First-principles data

InP(001) 2×2 surface under H coverage, reaction Ga(CH3)3(g) + H* → Ga(CH3)2* + CH4(g) (exchange with a surface group; the molecule's C atom bonds to the surface group's H atom, and the rest of the molecule stays on the surface) at a surface P atom, one hydrogen bonded to each dimer, in-plane cell area 1.39 nm² by RPBE//r2SCAN+rVV10 (remark: not checked against measurements) => Ea from the adsorbed state 0.77 eV, ETS − E(separated reactants) 0.78 eV, energy barrier of the reverse surface reaction, from adsorbed products 1.28 eV
α-AlF3, (11-20) surface, reaction Al(CH3)* + 2 F* → Al vacancy + AlF2(CH3)(g) at a top Al atom (originally bonded to 5 F), 1.39 nm² surface cell by rev-vdW-DF2//r2SCAN+rVV10 (remark: not checked against measurements) => desorption energy of the volatile etch product 3.44 eV
clean monoclinic WO3(001), ordered monolayer of the carboxylic acid C9H18O2 (R-COOH → RCOO* + H*, R = octyl, H* on a surface anion), packing density 1.84 molecules/nm², 1 per supercell by rev-vdW-DF2 (remark: this kind of calculation missed its lab check; protons moved, so the layer isn't quite the equation's product) => z_max(molecules) − z_max(uncoated surface), excluding H atoms 4.3 Å
Y on the Zr sublattice at the 180° domain boundary on (100) in polar orthorhombic ZrO2 (Pca2_1, No. 29), with the tetragonal pattern reversed and the polar layers in register, charge -1, defect at (0, 0, 0) of the non-polar parent's cell, one defect per 51 Å² of wall, wall moving with oxygen crossing the cation plane by HSE06 on r2SCAN+rVV10 geometries (remark: not checked against measurements) => energy barrier for moving the defect-free domain wall over the same wall area 0.079 eV
gas-phase ion-pair formation e⁻ + BMeEt → BEt⁺ (rearranged) + CH3⁻ + e⁻ by PBE0-D3(BJ)//ωB97X-D3(BJ) (remark: not checked against measurements) => thermochemical onset at 0 K 11.73 eV
SrNiIn4 (Cmcm), r2SCAN structure, axes a < c < b by GGA-PBEsol => specific Sharvin conductance, (111) plane 0.525 ×10¹⁵ S/m²
amorphous Si3N4 film surface with NH2 and NH site densities of 4.3 and 4.3 nm⁻², respectively, isopropoxodimethylaluminium adsorbed, 1.16 nm² supercell by transition-state theory on HSE06-D3(BJ)//r2SCAN+rVV10 (remark: not checked against measurements; one patch of a glass that a learned potential made; the slab has a lower form) => Arrhenius activation energy for molecular desorption (250 °C) 2.00 eV, base-10 logarithm of the rate constant for desorption of the intact molecule in s⁻¹ at 150 °C -3.4, base-10 logarithm of the rate constant for desorption of the intact molecule in s⁻¹ at 250 °C 1.1, base-10 logarithm of the rate constant for desorption of the intact molecule in s⁻¹ at 350 °C 4.2, base-10 logarithm of the rate constant for desorption of the intact molecule in s⁻¹ at 450 °C 6.4
OH-terminated α-cristobalite SiO2(101) with 4.9 single Si-OH groups per nm², loss peak (mostly the O-H stretch of weakly hydrogen-bonded OH bonded to Si) in the infrared difference spectrum (after less before, reacting groups only, field normal to the surface, 20 cm-1 line width) of the step O-H* + GaMe3 → O-GaMe2* + CH4, cell area 1.6 nm² by r2SCAN+rVV10 (remark: such values missed their lab check in r2SCAN+rVV10; the product may have lower forms) => harmonic vibrational wavenumber ν̃ 3697 1/cm
N + Co system (two neutral atoms in free space), lowest state found, referenced to the free atoms by scalar-relativistic ωB97M-V (remark: not checked against measurements) => interatomic potential at 0.125 Å 9228.1 eV, interatomic potential at 0.15 Å 6692.6 eV, interatomic potential at 0.2 Å 3803.5 eV, interatomic potential at 0.25 Å 2341.5 eV, interatomic potential at 0.3 Å 1543.0 eV, interatomic potential at 0.35 Å 1071.8 eV
Gd-doped monoclinic ZrO2 (P21/c) with Gd on 6.25% of cation sites and charge-compensating vacancies on 1.56% of O sites, lattice-matched to the polar phase's (111) plane under +1% biaxial strain, own minimum-energy orientation, cation disorder from a single Zr30Gd2O63 SQS by GGA-PBEsol (remark: not checked against measurements) => energy relative to the polar o-phase (Pca2_1) film 27.9 meV per formula unit
iPrOH adsorbed on Si(100)-(2×1), with one Cl on each dimer atom, molecularly adsorbed at 0.85 per nm² by HSE06-D3//r2SCAN+rVV10 (remark: not checked against measurements) => binding energy to the surface (negative if bound) -0.28 eV
otherwise H-covered Ge(001) with a (2×1) reconstruction, reaction SiH3* → SiH* + H2(g) (elimination from an adsorbed fragment; the group's H leaves with one of its own H atoms) at the two atoms of one dimer (Ge-SiH3 and Ge-H), 2.56 nm² surface cell by ωB97M-V//r2SCAN+rVV10 (remark: not checked against measurements) => forward reaction barrier, Ea,fwd 2.27 eV, energy barrier of the reverse surface reaction, from adsorbed products 0.24 eV